DFT results

When CeOs4P12 in Im-3 is calculated with r2SCAN, the mean atoms-in-molecules (AIM) basin volume for Ce is 18.4 Å³, the mean atoms-in-molecules (AIM) basin volume for Os is 16.3 Å³ and the mean atoms-in-molecules (AIM) basin volume for P is 15.1 Å³.
We ran r2SCAN+rVV10 on tetragonal C29H28O4 in I-4 and found that its mean atoms-in-molecules (AIM) basin volume for C is 10.5 Å³, its mean atoms-in-molecules (AIM) basin volume for H is 6.8 Å³ and its mean atoms-in-molecules (AIM) basin volume for O is 14.1 Å³.
When V2WMo2 in C2/m is calculated with r2SCAN, the reflectance at a wavelength of 450 nm is 58 %, the reflectance at a wavelength of 550 nm is 58 %, the reflectance at a wavelength of 633 nm is 60 % and the reflectance at a wavelength of 650 nm is 60 %.
When orthorhombic Sc2CuIn3 in Pmm2 is calculated with r2SCAN, the mean net atomic charge of Sc from Bader analysis is 1.39 e, the mean net atomic charge of Cu from Bader analysis is -0.62 e and the mean net atomic charge of In from Bader analysis is -0.72 e.
We ran HSE06 on orthorhombic Sr2YFeO5 in Cmc2_1 and found that its calculated smallest direct band-gap energy E_g,dir is 4.26 eV.
When YCuAuGa2 in P4/nmm is calculated with r2SCAN, the bare Drude plasma energy is 5.92 eV, the minimum unscreened plasma energy over polarizations is 5.47 eV, the lowest-energy plasmon is 13.19 eV, the Q_LSP (−ε′/ε″) at 633 nm is 0.72, the total solar absorptance of an opaque surface is 35 % and the visible transmittance T_vis at a film thickness of 10 nm is 33 %.
When KTP-type KGeO(PO4) is calculated with r2SCAN, the formation energy relative to the convex hull is 0.0 meV/atom, the atomisation energy per atom is 5.03 eV atom⁻¹ and the mass density is 3.69 g/cm^3.
We ran r2SCAN on trigonal VCrGaC in P-3m1 and found that its shortest V–C bond length is 2.01 Å, its shortest Cr–C bond length is 2.02 Å and its shortest Cr–Ga bond length is 2.68 Å.
When orthorhombic ScInCl4 in Pbcn is calculated with r2SCAN+rVV10, the calculated electronic band gap is 2.70 eV.
When triclinic Na2AgNiBr6 in P1 is calculated with r2SCAN+U+rVV10, the net magnetic moment μ is 0.00 μB per atom.
We ran r2SCAN+U on trigonal AgNiScF6 in P-31c and found that its Weiss temperature is -0.45 K.
When rhombohedral YZrAs2 in R-3m is calculated with r2SCAN, the number of electrons in occupied 4d states per Y atom is 2.1, the number of electrons in occupied 4d states per Zr atom is 2.9, the occupied Zr 4d band center relative to the Fermi level is -3.22 eV, the number of electrons in occupied 4s states per As atom is 1.5, the occupied As 4s band center relative to the Fermi level is -11.50 eV and the number of electrons in occupied 4p states per As atom is 3.9.